Crystal & System & Method & Remark & Result \\
\hline
H2 on β-Si3N4(0001) with 6.0 F and 6.0 NH per nm² & molecular adsorbate, areal density 0.67 nm⁻² & r²SCAN+rVV10 & - & shortest non-bonded adsorbate H to surface F distance 2.59 Å; largest change in H-H bond length on adsorption 0.003 Å \\
Zr(NEtMe)4 adsorbed on fluorinated α-Al2O3(0001), with 15.3 bridging F per nm² & coverage 0.73 per nm², intact & r²SCAN+rVV10 & - & shortest non-bonded adsorbate H to surface F distance 2.51 Å; maximum adsorption-induced Zr–N bond length change 0.026 Å; maximum adsorption-induced C–H bond length change -0.010 Å \\
H2* on rutile TiO2(110) fluorinated with 5.2 on-top and 5.2 bridging F per nm² & molecular adsorbate, areal density 0.87 nm⁻² & r²SCAN+rVV10 & the surface is metastable, as it has a lower form & shortest non-bonded adsorbate H to surface F distance 2.75 Å; largest change in H-H bond length on adsorption 0.002 Å \\
SiMe3(NMe2) adsorbed on fluorinated rutile SnO2(110), with 4.7 terminal F and 4.7 bridging F per nm² & molecular adsorbate, areal density 0.78 nm⁻² & r²SCAN+rVV10 & the gap nearly closes, so it's sensitive to the cell and method; at best metastable, as a reacted form is lower in r2SCAN+rVV10 & shortest non-bonded adsorbate H to surface F distance 2.10 Å; maximum adsorption-induced Si–N bond length change 0.105 Å; maximum adsorption-induced Si–C bond length change -0.026 Å; maximum adsorption-induced C–N bond length change -0.014 Å \\
3-hexyne adsorbed on amorphous SiO2 with 4.1 F per nm² & molecular adsorbate, areal density 0.69 nm⁻² & r²SCAN+rVV10 & one small patch, and a learned potential made the glass; the surface is metastable, as it has a lower form & shortest non-bonded adsorbate H to surface F distance 2.40 Å \\